With r2SCAN + SOC, we obtain for electron carriers in Na₂SO₄-V a Seebeck coefficient (1e+18 cm⁻³ doping, 600 K) of -501 μV K⁻¹, a Seebeck coefficient (1e+19 cm⁻³ doping, 600 K) of -306 μV K⁻¹ and a Seebeck coefficient (1e+20 cm⁻³ doping, 600 K) of -130 μV K⁻¹.

Calculations on holes in the valence band of In₄SeS₃ (No. 31) with HSE06 + SOC yield a Seebeck coefficient (1e+18 cm⁻³ doping, 600 K) of 708 μV K⁻¹, a Seebeck coefficient (1e+19 cm⁻³ doping, 600 K) of 509 μV K⁻¹, a Seebeck coefficient (1e+20 cm⁻³ doping, 600 K) of 313 μV K⁻¹ and a Seebeck coefficient (1e+21 cm⁻³ doping, 600 K) of 126 μV K⁻¹.

With r2SCAN + SOC, we obtain for holes in the valence band of TiNb(PO₄)₃ (No. 161) (remark: The holes are so heavy that they may hop rather than move in bands, which the calculation assumes) a Seebeck coefficient (1e+18 cm⁻³ doping, 600 K) of 793 μV K⁻¹, a Seebeck coefficient (1e+19 cm⁻³ doping, 600 K) of 594 μV K⁻¹, a Seebeck coefficient (1e+20 cm⁻³ doping, 600 K) of 396 μV K⁻¹ and a Seebeck coefficient (1e+21 cm⁻³ doping, 600 K) of 200 μV K⁻¹.

With HSE06 + SOC, we obtain for holes in the valence band of Cd₄BeTe₅ (No. 82) a Seebeck coefficient (1e+18 cm⁻³ doping, 600 K) of 560 μV K⁻¹, a Seebeck coefficient (1e+19 cm⁻³ doping, 600 K) of 364 μV K⁻¹, a Seebeck coefficient (1e+20 cm⁻³ doping, 600 K) of 180 μV K⁻¹ and a Seebeck coefficient (1e+21 cm⁻³ doping, 600 K) of 59 μV K⁻¹.